Simulation summary

When a surface Si atom (bonded to 4 Ni and Si, and to Cl of the adsorbate; level with the adsorbate-free surface's top heavy atom) beside intact adsorbed AlCl3 on pristine (010) facet of Pnma NiSi (smallest lattice constant b) (adsorption density 0.89 nm⁻²) is calculated with PBEsol ΔSCF on r2SCAN+rVV10 geometries (remark: its lab check passed, but had no case like this; the thin slab distorts; the surface is metastable, as it has a lower form), the silicon 2p3/2 electron binding energy below the Fermi level after calibration against a single experimental peak is 100.11 eV and the XPS chemical shift of Si 2p3/2 from the substrate component is 0.34 eV.
We ran ωB97M-V/SMD//B3LYP-D4 on the GeHF$_2$-GeH$_3$ + CH3COOOH reaction (aqueous Ge-Ge oxidation, cluster model of Ge) (stepwise oxidative pathway, 1 M etchant, 3 added explicit waters) (remark: this method missed its lab check) and found that its Gibbs free energy of the reactant complex relative to the separated reactants at 25 °C is 20.1 kJ/mol, its G(adduct intermediate) − G(separated reactants) at 25 °C is 46.9 kJ/mol, its Gibbs energy of the second transition state relative to the separated reactants (2 Ge-O bonds form, Ge-Ge breaks and O-O breaks, 25 °C) is 115.6 kJ/mol and its Gibbs free energy change from the separated reactants to the product complex at 25 °C is -360.8 kJ/mol.
When O$_\text{i}$ migration in Hf (space group #194) is calculated with DFT (r2SCAN) (remark: this method missed its lab check on diffusivities), the migration energy for three-dimensional diffusion excluding zero-point energy is 2.23 eV and the migration energy for three-dimensional diffusion including zero-point energy is 2.22 eV.
When the dissociation step SiN(a) → N(a) + Si(a) on Ni$_2$Si(100) (δ phase, Ni termination, b < a < c) is calculated with harmonic transition-state theory on optB88-vdW//rev-vdW-DF2 (remark: the same calculation in rev-vdW-DF2 missed its lab check on barriers), the log10(k$_1$/s⁻¹), forward step, T = 200 °C is 2.0, the log10(k$_1$/s⁻¹), forward step, T = 300 °C is 3.8 and the log10(k$_1$/s⁻¹), forward step, T = 400 °C is 5.2.
We ran harmonic transition-state theory on RPBE//rev-vdW-DF2 on the elementary step Mo(CH$_3$NCH$_2$)* + * → Mo* + CH$_3$NCH$_2$* on Mo(110) and found that its log10(k$_1$/s⁻¹), forward step, T = 200 °C is 8.0, its log10(k$_1$/s⁻¹), forward step, T = 300 °C is 8.9, its log10(k$_1$/s⁻¹), forward step, T = 400 °C is 9.6 and its lg(k$_{rev}$/s⁻¹) at 300 °C, site-normalised, unit coverages is 6.7.
We ran RPBE on r2SCAN+rVV10 geometries on Rh adatom on free-standing DV-graphene with 4 rim C atoms exchanged for O (remark: not checked against measurements) and found that its out-of-plane migration barrier through the layer from the landing site is 1.50 eV and its energy barrier for passing through the monolayer from its lowest-energy site is 1.15 eV.
When the gas-phase reaction Ti(nBu)Cl3 → TiHCl3 + C4H8 (C4H8: 1-butene) is calculated with transition-state theory on PBE0-D3(BJ) (remark: not checked against measurements; the saddle lies below the separated products), the common logarithm of the unimolecular rate coefficient in the high-pressure limit (s⁻¹), 200 °C is -1.8, the common logarithm of the unimolecular rate coefficient in the high-pressure limit (s⁻¹), 300 °C is 0.8 and the common logarithm of the unimolecular rate coefficient in the high-pressure limit (s⁻¹), 400 °C is 2.6.
When polar orthorhombic (Pca21) ZrO$_2$ ((101) film, -1% epitaxial strain) is calculated with DFT-LDA (remark: not checked against measurements), the mean static relative permittivity at constant strain is 23.9, the out-of-plane static dielectric constant at fixed strain is 23.5, the orientationally averaged ε$_∞$ is 5.51, the clamped static relative permittivity along a (long axis) is 20.9, the clamped static relative permittivity along b is 25.5 and the ε$_{33}$^S (static, polar axis c) is 25.2.
When the Si(CH$_3$)$_3$(OH)/Ru(0001) adsorption system is calculated with rev-vdW-DF2 (remark: this method missed its lab check on binding energies), the harmonic free energy of adsorption at 10 Pa and 200 °C is 0.34 eV, the harmonic free energy of adsorption at 10 Pa and 300 °C is 0.58 eV and the harmonic free energy of adsorption at 10 Pa and 400 °C is 0.83 eV.
When cyclo[CH2CH2CH2CH2CH2] adsorbed on Al/Ni-terminated NiAl(110) is calculated with r2SCAN+rVV10//rev-vdW-DF2 (remark: the same calculation in rev-vdW-DF2 missed its lab check on binding energies), the harmonic free energy of adsorption at 10 Pa and 200 °C is 0.71 eV, the harmonic free energy of adsorption at 10 Pa and 300 °C is 0.93 eV and the harmonic free energy of adsorption at 10 Pa and 400 °C is 1.15 eV.
We ran HSE06 on r2SCAN geometries on an In atom (with a share of the trapped electrons; neighbours O at 2.09, 2.27 and 2.37 Å; nearest metal Zn at 2.74 Å; 2.63 Å from the defect) at interstitial H (charge -1; as a hydroxyl; nearest metals Zn at 2.5 Å, Zn at 2.5 Å, In at 2.6 Å, In at 2.9 Å and In at 3.0 Å) in amorphous multicomponent oxide with In, Ga and Zn cations in a mole ratio of 4:2:3 (remark: such values missed their lab check, which had only other elements; a learned potential made the glass; it may ionize in a larger cell; metals trap two of the electrons, and in HSE06 such forms are almost never as stable as charge +1) and found that its ¹¹⁵In C_Q is -444 MHz and its quadrupole asymmetry parameter η is 0.34.
When the ligand transfer F* + Hhfac → hfac* + HF, which hands hfac to a top Al atom (originally bonded to 5 F) on amorphous AlF3 (1.39 nm² cell) is calculated with r2SCAN+rVV10 (remark: one site of one small amorphous model; the product has a lower form), the ZPE correction to the reaction energy (separated reactants → separated products) is -0.11 eV.
When the reaction O-H* + AlEt3 → O-AlEt2* + C2H6 (AlEt3 = triethylaluminium) at a full inhibitor layer of (dimethylamino)trimethylsilane (bound by SiMe3(NMe2) + H* → SiC3H9* + C2H7N; 2.8 per nm²) on amorphous SiO$_2$ with 4.1×10¹⁴ OH/cm² (slab cell with a surface area of 1.45 nm²) is calculated with optB88-vdW//r2SCAN+rVV10 (remark: not checked against measurements; one patch of a glass that a learned potential made; the slab has a lower form), the apparent activation energy relative to the separated reactants is 0.84 eV, the activation energy from the adsorbed state is 1.71 eV, the E$_{TS}$(inhibited) − E$_{TS}$(uninhibited), each at its best site is 1.95 eV, the energy of the adsorbed products relative to the separated reactants is -2.26 eV and the overall energy change of reaction from isolated reactants to isolated products is -2.04 eV.
We ran LC-ωPBE-D3(BJ)/SMD//B3LYP-D4 on the aqueous cleavage of the Si-O bond of Si(OH)-O at a bridgehead of the cage Si(OSiH2O)3SiH (a cluster model of SiO2) by HF2⁻ (associative pathway, 3 additional explicit waters, etchant concentration 1 mol/L) (remark: this method missed its lab check) and found that its Gibbs free energy of the reactant complex relative to the separated reactants at 25 °C is 22.0 kJ/mol, its ΔG of TS1 for Si-F bond formation at 25 °C with respect to the separate reactants is 52.4 kJ/mol, its G(adduct intermediate) − G(separated reactants) at 25 °C is 36.7 kJ/mol, its Gibbs free energy of TS2 (Si–O bond cleavage with H transfer) relative to the separated reactants at 25 °C is 43.6 kJ/mol and its Gibbs free energy change from the separated reactants to the product complex at 25 °C is 12.4 kJ/mol.
We ran LAK on r2SCAN geometries on an O atom (bonded to 2 In and 1 Zn; to 3 In and 1 Zn without the defect; 1.92 Å from the defect) at an O vacancy (charge +2; the missing O was bonded to 3 In and 1 Zn; nearest metals In at 2.1 Å, In at 2.4 Å, Zn at 2.5 Å, In at 2.8 Å and Zn at 3.1 Å) in amorphous multicomponent oxide with In, Ga and Zn cations in a mole ratio of 2:1:1 (remark: such values missed their lab check; a learned potential made the glass; includes a lasting rearrangement of the glass) and found that its ¹⁷O quadrupolar coupling constant C_Q is 3.99 MHz.
We ran harmonic transition-state theory on optB88-vdW//rev-vdW-DF2 on the MoF$_6$* + SiCl$_3$* → MoF$_5$* + SiCl$_3$F* step on the (112) surface of tetragonal MoSi$_2$ with Si termination (remark: the same calculation in rev-vdW-DF2 missed its lab check on barriers; the path may rise further; only an estimate, as no saddle converged; further bonds break past the saddle) and found that its log10 of the forward rate constant in s⁻¹ at 200 °C, per site at unit coverages is 4.1, its log10 of the forward rate constant in s⁻¹ at 300 °C, per site at unit coverages is 5.3, its log10 of the forward rate constant in s⁻¹ at 400 °C, per site at unit coverages is 6.1 and its lg(k$_{rev}$/s⁻¹) at 300 °C, site-normalised, unit coverages is 6.8.
We ran PBE0-D3(BJ) on the gas-phase reaction PH2(NHMe) → PH2 + NHMe and found that its P-N bond length to the leaving ligand in the reactant is 1.695 Å, its total Mayer-Wiberg bond order to the leaving ligand is 0.98, its relaxed force constant of the cleaved bond, before cleavage is 368 N/m, its q$_{Bader}$(LG), reactant (LG = leaving group) is -0.68 e and its electronic bond dissociation energy without fragment relaxation is 318 kJ/mol.
When layered hexagonal (held flat) GaN with Ca on 12.5% of the cation sites and Ti on 12.5% of the cation sites (stress-free, one quasi-random Ga36Ca6Ti6N48 cell) is calculated with r2SCAN+rVV10 (remark: not checked against measurements), the lattice parameter a is 3.414 Å and the lattice constant c is 4.623 Å.
We ran transition-state theory on r2SCAN-D4//PBE0-D3(BJ) on the gas-phase reaction TaEt5 + H2S → TaEt4(SH) + C2H6 (remark: not checked against measurements; the barrier from the reactants' complex may be much higher) and found that its log10(k′/s⁻¹), with k′ the pseudo-first-order rate constant at 100 Pa co-reactant and 200 °C is -0.8, its log10(k′/s⁻¹), with k′ the pseudo-first-order rate constant at 100 Pa co-reactant and 300 °C is -0.4 and its log10(k′/s⁻¹), with k′ the pseudo-first-order rate constant at 100 Pa co-reactant and 400 °C is -0.1.
When polar orthorhombic (Pca21) HfO2 with Lu on 6.25% of the cation sites and compensating vacancies on 1.56% of the O sites (stress-free, one quasi-random Hf30Lu2O63 cell, lowest unconstrained path found for polarization reversal in 32 formula units) is calculated with DFT (r2SCAN) (remark: not checked against measurements), the polarization switching barrier is 58.0 meV per formula unit.
We ran rev-vdW-DF2//r2SCAN+rVV10 on the reaction SiH3Cl(g) → SiH2Cl* + H* (dissociative adsorption) at the two atoms of one dimer (bare Ge and bare Ge) on otherwise hydrogen-covered germanium (001)-(2×1) surface (lateral cell area of 2.56 nm²) (remark: r2SCAN+rVV10 missed its lab check on barriers) and found that its activation barrier relative to the adsorbed state is 0.59 eV, its TS energy vs. separated reactants is 0.22 eV, its backward reaction barrier is 1.58 eV and its energetic span δE, max(E$_j$ − E$_i$) with state j after state i is 0.59 eV.
When an isolated pair of neutral Al and W atoms (lowest electronic state found, relative to the separate atoms) is calculated with scalar-relativistic ωB97M-V (remark: not checked against measurements), the E$_{int}$ at R = 0.6 Å is 755.6 eV, the E$_{int}$ at R = 0.7 Å is 443.7 eV and the E$_{int}$ at R = 0.8 Å is 277.0 eV.
When dissociative electron ionisation of isolated InH(NH$_3$) (products: InH, NH$_3$⁺, 2 e⁻) is calculated with r2SCAN-D4//ωB97X-D3(BJ) (remark: not checked against measurements), the thermochemical threshold at 0 K is 10.35 eV.
We ran scalar-relativistic r2SCAN on the isolated neutral C–Ti diatomic system (lowest-energy electronic state found) and found that its energy separation of the two lowest-lying electronic configurations found at an internuclear distance of 0.1 Å is 0.17 eV, its energy separation of the two lowest-lying electronic configurations found at an internuclear distance of 0.125 Å is 0.32 eV, its energy separation of the two lowest-lying electronic configurations found at an internuclear distance of 0.15 Å is 0.81 eV, its energy separation of the two lowest-lying electronic configurations found at an internuclear distance of 0.4 Å is 0.99 eV, its energy separation of the two lowest-lying electronic configurations found at an internuclear distance of 0.45 Å is 0.90 eV and its energy separation of the two lowest-lying electronic configurations found at an internuclear distance of 0.5 Å is 0.81 eV.
When a Ga atom (neighbours O at 1.80, 1.88, 1.88 and 1.89 Å; nearest metal Ga at 2.90 Å; 2.35 Å from the defect) at an O vacancy holding two H (charge +1; as H2; the missing O was bonded to 2 In, 1 Ga and 1 Zn; nearest metals Zn at 2.3 Å, In at 2.3 Å, In at 2.5 Å, Ga at 2.5 Å and In at 3.3 Å) in amorphous multicomponent oxide with In, Ga and Zn cations in a mole ratio of 1:2:1 is calculated with LAK on r2SCAN geometries (remark: not checked against measurements; a learned potential made the glass; the isotropic part lacks core polarization; this form is never the stable one in HSE06), the a$_{iso}$ for ⁶⁹Ga is 54.6 MHz, the principal value of A(⁶⁹Ga) with the smallest magnitude is 48.8 MHz, the ⁶⁹Ga hyperfine coupling A$_{yy}$ (intermediate-magnitude principal value) is 49.8 MHz and the largest-magnitude principal value of the ⁶⁹Ga hyperfine tensor is 65.1 MHz.
When the Nb (bcc) Σ57[1$\bar{1}$0](774) STGB is calculated with RPBE (remark: the same calculation in r2SCAN missed its lab check), the interfacial energy of the grain boundary is 1.192 J/m2.
We ran B2GP-PLYP-D3(BJ)//ωB97X-D3(BJ) on the gas-phase dissociative electron attachment e⁻ + TaCl2(OEt) → TaCl2 + OEt⁻ (remark: not checked against measurements; a ground state's spin is unsure) and found that its thermochemical threshold at 0 K is 3.61 eV.
We ran r2SCAN+rVV10 on H2O adsorbed on a full inhibitor layer of bis(dimethylamino)dimethylsilane (bound by SiMe2(NMe2)2 + H* → SiC4H12N* + C2H7N; 2.0 per nm²) on β-Si$_3$N$_4$(0001) with surface group densities of 6.0 nm⁻² (OH) and 6.0 nm⁻² (NH) (slab cell with a surface area of 1.50 nm²) (remark: the slab has a lower form) and found that its Δμ$_z$ of the cell on adsorption, with z along the outward normal and positive meaning positive end outward is 0.06 e Å, its vibrational zero-point term in the adsorption energy is 0.12 eV and its molar entropy of adsorption (harmonic) at 250 °C and 1 bar is -162 J/(mol K).
We ran r2SCAN ΔSCF on r2SCAN+rVV10 geometries on a C atom (in C2H6Ga; bonded to 3 H and Ga; one of 2 alike) of the adsorbed product of the step O-H* + GaMe3 → O-GaMe2* + CH4 on hydroxyl-covered β-Ga$_2$O$_3$(010) slab with 5.8 terminal and 5.8 bridging OH per nm² of surface (adsorption density 0.73 nm⁻²) (remark: its lab check passed, but had no case like this; the product may have lower forms) and found that its C 1s XPS peak position on a binding-energy scale zeroed at the adsorbate-free surface's vacuum level and calibrated with one measured line is 288.49 eV.
When the silicon self-interstitial in RhSi (space group #62) is calculated with PBEsol + transition-state theory with r2SCAN vibrations (remark: the same calculation in r2SCAN missed its lab check on diffusion in compounds), the lg D of the migrating defect in the [001] direction (c axis), D in cm² s⁻¹, 300 °C is -5.6.
When a Ga atom (neighbours O at 1.88, 1.89, 1.91 and 2.00 Å; nearest metal Zn at 2.77 Å; 1.77 Å from the defect) with the most spin in its sphere at an O vacancy (charge +1; the missing O was bonded to 2 In and 1 Ga; nearest metals Ga at 1.8 Å, In at 2.2 Å, In at 2.2 Å, Ga at 3.3 Å and Ga at 3.5 Å) in amorphous multicomponent oxide with In, Ga and Zn cations in a mole ratio of 1:1:2 is calculated with HSE06 on r2SCAN geometries (remark: a learned potential made the glass; it may ionize in a larger cell; this form is never the stable one in HSE06), the integrated s spin density within the atom's PAW sphere is 0.039 electrons, the α minus β p-electron population in the atom's PAW sphere is 0.049 electrons and the d component of the site-projected spin magnetisation (PAW sphere) is 0.012 electrons.
We ran r2SCAN-D4//ωB97X-D3(BJ) on the reaction MoOCl(NH$_2$)(g) + e⁻ → MoOCl⁻(g) + NH$_2$(g) (remark: not checked against measurements; a ground state's spin is unsure) and found that its thermochemical threshold at 0 K is 2.36 eV.